First-principles data

Q: What does DFT-r2SCAN give for Sc3Au4Si4 [No. 71]?
A: The average net Bader charge per Sc atom is 1.60 e, the average net Bader charge per Au atom is -1.10 e and the average net Bader charge per Si atom is -0.10 e.

Q: What does DFT-r2SCAN give for YVGe3 [No. 194]?
A: The average net Bader charge per Y atom is 1.74 e, the average net Bader charge per V atom is 0.86 e and the average net Bader charge per Ge atom is -0.86 e.

Q: What does r²SCAN+rVV10 give for C3H5N13O2 [No. 15]?
A: The average net Bader charge per C atom is 1.31 e, the average net Bader charge per H atom is 0.56 e, the average net Bader charge per O atom is -0.67 e and the average net Bader charge per N atom is -0.42 e.

Q: What does DFT-r2SCAN give for V6Cr2Al [No. 12]?
A: The average net Bader charge per V atom is 0.20 e, the average net Bader charge per Cr atom is -0.52 e and the average net Bader charge per Al atom is -0.16 e.

Q: What does DFT-r2SCAN give for Ca2ScPd4Sn3 [No. 115]?
A: The average net Bader charge per Ca atom is 1.44 e, the average net Bader charge per Sc atom is 1.52 e, the average net Bader charge per Pd atom is -1.07 e and the average net Bader charge per Sn atom is -0.03 e.

Q: What does DFT-r2SCAN give for Ca6ScS8 [No. 225]?
A: The average net Bader charge per Ca atom is 1.52 e, the average net Bader charge per Sc atom is 1.88 e and the average net Bader charge per S atom is -1.37 e.

Task: estimate the DFT-r2SCAN result for Sr2Cu5Au12 [R-3m].
Answer: average net Bader charge per Sr atom 1.49 e, average net Bader charge per Cu atom 0.29 e and average net Bader charge per Au atom -0.37 e

Task: estimate the DFT-r2SCAN result for CuZnSeS [No. 160].
Answer: average net Bader charge per Cu atom 0.63 e, average net Bader charge per Zn atom 0.83 e, average net Bader charge per Se atom -0.71 e and average net Bader charge per S atom -0.75 e

Task: estimate the DFT-r2SCAN result for Y2Ni5Ga4 [No. 69].
Answer: average net Bader charge per Y atom 1.74 e, average net Bader charge per Ni atom -0.61 e and average net Bader charge per Ga atom -0.10 e

Q: What does DFT-r2SCAN give for Pd2Pt5Al [I4/mmm]?
A: The average net Bader charge per Pd atom is 0.08 e, the average net Bader charge per Pt atom is -0.48 e and the average net Bader charge per Al atom is 2.24 e.

Task: estimate the r²SCAN+rVV10 result for K2BiInS4 [No. 10].
Answer: average net Bader charge per K atom 0.80 e, average net Bader charge per Bi atom 1.38 e, average net Bader charge per In atom 1.45 e and average net Bader charge per S atom -1.11 e

Q: What does DFT-r2SCAN give for potassium pyrovanadate [No. 12]?
A: The average net Bader charge per K atom is 0.87 e, the average net Bader charge per V atom is 2.22 e and the average net Bader charge per O atom is -1.13 e.

Q: What does DFT-r2SCAN give for Zr2Sb [P-62m]?
A: The average net Bader charge per Zr atom is 0.96 e and the average net Bader charge per Sb atom is -1.92 e.

Q: What does DFT-r2SCAN give for Ba2AgZn6Ga [No. 12]?
A: The average net Bader charge per Ba atom is 1.22 e, the average net Bader charge per Ag atom is -0.56 e, the average net Bader charge per Zn atom is -0.24 e and the average net Bader charge per Ga atom is -0.45 e.

Q: What does r²SCAN+rVV10 give for Ac2IrBr [No. 166]?
A: The average net Bader charge per Ac atom is 1.58 e, the average net Bader charge per Ir atom is -2.27 e and the average net Bader charge per Br atom is -0.88 e.

Q: What does r²SCAN+rVV10 give for Tl2AgYCl6 [P21/c]?
A: The average net Bader charge per Tl atom is 0.77 e, the average net Bader charge per Ag atom is 0.65 e, the average net Bader charge per Y atom is 2.16 e and the average net Bader charge per Cl atom is -0.73 e.

Q: What does r²SCAN+rVV10 give for Rb2Ce2Se5 [No. 64]?
A: The average net Bader charge per Rb atom is 0.80 e, the average net Bader charge per Ce atom is 1.83 e and the average net Bader charge per Se atom is -1.05 e.

Q: What does DFT-r2SCAN give for CsAgCdO2 [No. 67]?
A: The average net Bader charge per Cs atom is 0.85 e, the average net Bader charge per Ag atom is 0.38 e, the average net Bader charge per Cd atom is 1.10 e and the average net Bader charge per O atom is -1.16 e.

Q: What does r²SCAN+rVV10 give for C5H5BrClN [No. 29]?
A: The average net Bader charge per C atom is 0.21 e, the average net Bader charge per H atom is 0.21 e, the average net Bader charge per N atom is -1.37 e, the average net Bader charge per Br atom is 0.04 e and the average net Bader charge per Cl atom is -0.75 e.

Task: estimate the DFT-r2SCAN result for BaSr2Ge3O9 [No. 2].
Answer: average net Bader charge per Ba atom 1.65 e, average net Bader charge per Sr atom 1.67 e, average net Bader charge per Ge atom 2.41 e and average net Bader charge per O atom -1.36 e

Q: What does r²SCAN+U give for yttrium manganite [No. 14]?
A: The average net Bader charge per Y atom is 2.23 e, the average net Bader charge per Mn atom is 1.77 e and the average net Bader charge per O atom is -1.33 e.

Q: What does r²SCAN+rVV10 give for CsRbTl2I8 [No. 82]?
A: The average net Bader charge per Cs atom is 0.82 e, the average net Bader charge per Rb atom is 0.84 e, the average net Bader charge per Tl atom is 0.82 e and the average net Bader charge per I atom is -0.41 e.

Task: estimate the DFT-r2SCAN result for Y6Mg23Ru [No. 225].
Answer: average net Bader charge per Y atom 1.37 e, average net Bader charge per Mg atom -0.23 e and average net Bader charge per Ru atom -2.86 e

Q: What does DFT-r2SCAN give for AgNb13O33 [C2]?
A: The average net Bader charge per Ag atom is 0.73 e, the average net Bader charge per Nb atom is 2.88 e and the average net Bader charge per O atom is -1.16 e.